Within DFT-HSE06, the Ca-Au-Zn compound CaAuZn (Pnma) is found to have a calculated energy band gap of 0.0 eV.